According to DFT-r2SCAN, ordered Ta0.3Nb0.7 (space group C2/m) has a hyperbolic bandwidth of 0.00 eV, a chroma in the L*a*b* color space of 4, a lightness L* of 75.3, a red–green coordinate a* of 2, a yellowness (b*) of -4 and a smallest principal plasma frequency ħω_p of 7.51 eV.